First-principles data

Within r2SCAN meta-GGA, the Sc-Rh-Au compound ScRhAu$_2$ [No. 123] (under uniaxial strain of +3% in the [110] direction, other dimensions fixed) is found to have an electronic density of states near the Fermi level (within about 0.2 eV) of 0.140 states/eV per atom, an E(ε) − E(0) of 8.844 meV atom⁻¹ and a uniaxial stress (+ tensile, − compressive) of 5.471 GPa.
Within r2SCAN meta-GGA, YNbO4 [I41/amd] (remark: without LO-TO splitting) is found to have a highest phonon wavenumber at q = 0 (without LO–TO splitting) of 908 cm^-1. Measurements on YNbO4 (M fergusonite (monoclinic), C2/c) find a highest zone-centre phonon of 815 cm⁻¹ (powder, Raman-active modes only, Raman spectroscopy).
Within MS-PBEl, Al$_3$AsGaN$_3$ [No. 6] ([100] axis strained uniaxially by +0.8%) is found to have a calculated bandgap energy of 0.0 eV.
Within PET-OMAD-S (machine-learned potential), CsILi$_2$Te [No. 107] is found to have a second-order elastic constant C$_{44}$ of 7.14 GPa, a ν$_H$ of 0.248, a longitudinal acoustic velocity (polycrystalline average) of 2.504 km s⁻¹, a transverse acoustic velocity v$_T$ in polycrystalline form of 1.449 km s⁻¹ and a Debye temperature from elastic constants of 150.4 K.